formula, case, functional, remark, total reaction energy per atom removed [eV]
fluorinated α-Al2O3 (0001) surface with an F coverage of 10.2 nm⁻², "reaction Al* + 3 F* + TMEDA(g) → Al vacancy + AlF3(TMEDA)(g) (TMEDA = tetramethylethylenediamine) at a top Al atom (originally bonded to 3 F and 3 O), with surface reconstruction, 1.37 nm² surface cell", r²SCAN+rVV10, "not checked against measurements; the starting site has a lower form; the surface has many rebuilt forms, and lower ones may exist", 2.42
"α-AlF3(01-12), five-coordinated site", "reaction Al* + 3 F* + 2 C2H6(g) → Al vacancy + AlF(C2H5)2(g) + 2 HF(g) at a top Al atom (originally bonded to 5 F), lateral cell area of 1.92 nm²", rev-vdW-DF2//r²SCAN+rVV10, r2SCAN+rVV10 missed its lab check on which materials etch, 8.57
chlorinated m-HfO2(-111) with 9.2 Cl/nm², "reaction Hf* + 4 Cl* + 3 H(Me2amd)(g) → Hf vacancy + HfCl(Me2amd)3(g) + 3 HCl(g) (Me2amd = N,N'-dimethylacetamidinate) at a top Hf atom (originally bonded to 4 O and 3 Cl), lateral cell area of 1.31 nm²", ωB97M-V//r²SCAN+rVV10, r2SCAN+rVV10 missed its lab check on which materials etch; includes the strain of a crowded layer; may include a rearrangement of the surface, 2.07
β-phase ZrF4(100) with a single added ZrF4 unit, "reaction Zr* + 4 F* + 2 SiCl4(g) → ZrF2Cl2(g) + 2 SiFCl3(g) at the added Zr atom (originally bonded to 6 F), lateral cell area of 1.54 nm²", RPBE//r²SCAN+rVV10, r2SCAN+rVV10 missed its lab check on which materials etch, -0.65
HfF4 in amorphous form, "reaction Hf* + 4 F* + 2 NH3(g) → Hf vacancy + HfF4(NH3)2(g) at a top Hf atom (originally bonded to 6 F), lateral cell area of 1.39 nm²", r²SCAN+rVV10, not checked against measurements; one site of one small amorphous model, 0.95